Relaxed structures from a DFT study of a free-standing 0.59 nm diameter [10-10] nanowire of Ti (P63/mmc); 8 atoms per repeat

They can include metastable forms, forms that only their symmetry keeps from distorting, and reference structures, such as a clean host or a free molecule. Many lattices were held, and may come from another functional.

A wire (8 Ti atoms), relaxed in PBEsol:
8
Lattice="5.0848 0 0 0 16 0 0 -8 13.8564" pbc="T F F"
Ti 1.884 3.251 5.428
Ti 4.441 4.428 5.917
Ti 3.858 1.847 6.007
Ti 1.946 5.645 6.265
Ti 0.617 2.354 7.594
Ti 3.8 6.155 7.846
Ti 3.206 3.572 7.937
Ti 0.678 4.747 8.431

A wire (8 Ti atoms), relaxed in PBEsol:
8
Lattice="5.0848 0 0 0 16 0 0 -8 13.8564" pbc="T F F"
Ti 1.838 3.387 5.786
Ti 4.381 4.612 5.788
Ti 4.212 2.01 6.101
Ti 1.672 5.987 6.102
Ti 0.871 2.013 7.755
Ti 3.413 5.989 7.755
Ti 3.247 3.388 8.068
Ti 0.705 4.613 8.071

A wire (8 Ti atoms), relaxed in r2SCAN:
8
Lattice="5.0848 0 0 0 16 0 0 -8 13.8564" pbc="T F F"
Ti 1.889 3.268 5.394
Ti 4.447 4.425 5.903
Ti 3.821 1.814 6.003
Ti 1.941 5.663 6.25
Ti 0.624 2.338 7.608
Ti 3.202 3.575 7.95
Ti 3.832 6.187 7.852
Ti 0.674 4.731 8.466

A wire (8 Ti atoms, net moment 1.2 μB), relaxed in r2SCAN:
8
Lattice="5.0848 0 0 0 16 0 0 -8 13.8564" pbc="T F F"
Ti 1.861 3.299 5.33
Ti 4.44 4.428 5.877
Ti 3.869 1.817 6.052
Ti 1.861 5.64 6.258
Ti 0.675 2.324 7.591
Ti 3.875 6.178 7.817
Ti 3.174 3.585 7.952
Ti 0.675 4.729 8.548
